Computed values

- trigonal Mg4AsBr3Cl2 (P31m), neutral antisite Cl on the Br sublattice, 30-atom supercell: DFT-r2SCAN theoretical maximum gap around the Fermi energy 2.652 eV, theoretical energy gap between occupied and unoccupied states 2.652 eV